one Ir adatom on the W(110) surface biaxially compressed by 1.5%
functional: PBEsol
remark: the same calculation in r2SCAN+rVV10 missed its lab check on metal adatoms
ΔE_ads from the free atom (negative = exothermic): -8.465 eV

Si(110) surface with all other surface sites capped by H, reaction BH3(g) → BH2* + H* (dissociative adsorption; BH2 goes to the Ge atom and H to the Si atom) at two bonded surface atoms (bare Si and bare Ge), 1.25 nm² cell
functional: HSE06-D3(BJ)//r²SCAN+rVV10
remark: r2SCAN+rVV10 missed its lab check on barriers
forward reaction barrier from the adsorbed state: 0.06 eV
relative energy of the transition state (zero = separated reactants): -1.55 eV
reverse barrier: 0.32 eV

a-Al2O3 with a surface OH coverage of 7.2 per nm², reaction [C2H3O2]* + WF6 → F* + [C2H3O2]WF5* at a full inhibitor layer of acetic acid (bound by AcOH + OH* → C2H3O2* + H2O; 5.4 per nm²), 1.11 nm² cell, gas at 10 Pa
functional: transition-state theory on rev-vdW-DF2//r²SCAN+rVV10
remark: not checked against measurements; an unconfirmed saddle; one patch of a glass that a learned potential made; other bonds change too; the product can fall back, so it assumes a further step that takes 1 s; the reference layer relaxed to a lower form; the slab has a lower form; with estimated vibrations
common logarithm of the net per-site reaction rate in s⁻¹ at 250 °C, competition from other reactions ignored: -18.5
common logarithm of the net per-site reaction rate in s⁻¹ at 400 °C, competition from other reactions ignored: -17.3
common logarithm of the net per-site reaction rate in s⁻¹ at 550 °C, competition from other reactions ignored: -16.5

GaP, substitutional Hf on the Ga site, in the growth that favours it most, with chemical potentials relative to the elements of -1.82 eV for Hf and 0 eV for Ga
functional: r²SCAN with HSE06 band edges
remark: not checked against measurements
formation energy at the VBM for charge state +1: 1.34 eV
formation energy at the VBM for charge state -1: 4.90 eV
defect formation energy with EF halfway between the VBM and CBM: 2.47 eV

surface reaction SiClCH3(a) → CH3(a) + SiCl(a) on Si-terminated MnP-structured RhSi(011) (axes b < a < c)
functional: rev-vdW-DF2
remark: not checked against measurements
energy of reaction with all species adsorbed separately: 0.12 eV

GaInO4Zn (P2/m, monoclinic), interstitial F neighboring substitutional Sn on the Ga site, Ga and Zn ordered in rows, charge +1, spin 1/2, about Cs symmetry, nucleus: In with 6 O at 2.16 to 2.26 Å, 5.15 Å from the atom with the most spin
functional: HSE06
remark: the isotropic part lacks core polarization
A_iso(¹¹⁵In): -8.47 MHz
axial hyperfine parameter b for indium-115 (with A∥ = a + 2b): 0.10 MHz

bare TiN(100), RuO4 adsorbed on a full inhibitor layer of butylphosphonic acid (bound by BuPO3H2 → PC4H10O3* + ½ H2; 5.6 per nm²), less one molecule per cell,, 1.78 nm² cell
functional: transition-state theory on rev-vdW-DF2//r²SCAN+rVV10
remark: not checked against measurements; its electronic state is in doubt; the adsorbed precursor is ionized, so this holds only at about one per cell; with estimated vibrations
molecular desorption activation energy from the local Arrhenius slope at 250 °C: 0.94 eV
log10 of the first-order rate constant for molecular desorption in s⁻¹ at 150 °C: 4.1
log10 of the first-order rate constant for molecular desorption in s⁻¹ at 250 °C: 6.3
log10 of the first-order rate constant for molecular desorption in s⁻¹ at 350 °C: 7.7

bare cubic TaN(100), distorted, reaction MoF6 → MoF5* + F*, 1.54 nm² cell
functional: optB88-vdW//r²SCAN+rVV10
remark: not checked against measurements; its electronic state is in doubt; the ideal slab's distortion is peculiar to this cell
reaction energy to the adsorbed products, relative to the separated reactants: -7.47 eV

additional molybdenum atom in the amorphous HfAl2O5 matrix, charge +1, Fermi level at mid-gap, mean over cells' lowest sites
functional: HSE06 on r²SCAN geometries
remark: not checked against measurements; a learned potential made the glass; charge or spin leaves the guest in some cells; the glass settled further in some cells
solution energy referenced to the isolated Mo atom: -2.14 eV

oxygen vacancy complexed with fluorine in the vicinity of the interface of amorphous Al2O3 with bixbyite-type In2O3(001), 4.7 Å into the bixbyite In2O3 from interface 1
functional: r2SCAN
remark: one site in one model; shallow levels aren't counted
stable defect charge q over the entire band gap of bixbyite-type In2O3: 1 e

hydroxylated monoclinic ZrO2(-111) facet bearing 4.5 bridging OH groups per square nanometer, reaction [C4H10O3P]H* + Hf(NMe2)4 → [C4H10O3P]Hf(NMe2)3* + HNMe2 (Hf(NMe2)4 = tetrakis(dimethylamido)hafnium) at a full inhibitor layer of butylphosphonic acid (bound by BuPO3H2 + OH* → PC4H10O3* + H2O; 4.5 per nm²), 1.33 nm² cell, gas at 10 Pa
functional: transition-state theory on r²SCAN+rVV10
remark: not checked against measurements; a product has no bond to the surface, and might desorb; an unconfirmed saddle; other bonds change too; the reference layer relaxed to a lower form; the separated products may be too high; with estimated vibrations
common logarithm of the net per-site reaction rate in s⁻¹ at 150 °C, competition from other reactions ignored: -2.3
common logarithm of the net per-site reaction rate in s⁻¹ at 250 °C, competition from other reactions ignored: -2.9
common logarithm of the net per-site reaction rate in s⁻¹ at 350 °C, competition from other reactions ignored: -3.3

phosphorus-doped oxide (PSG) with 1 P per 8 Si (Si32P4O74 cell), one H2O molecule, at one cell's bottleneck, in a ring of 7 Si, 2 P and 9 O atoms, centred 2.13 Å from the nearest atom of the undisturbed glass, closest contact H to O 1.72 Å
functional: r²SCAN+rVV10
remark: not checked against measurements; the glass is a bond-switching model
activation energy of permeability (peak of the lowest-barrier path across the glass, gas-phase reference): -0.03 eV
diffusion barrier (highest point on the lowest-barrier path through the glass, relative to the lowest-energy site): 0.58 eV
ZPVE contribution to the permeation energy barrier: 0.10 eV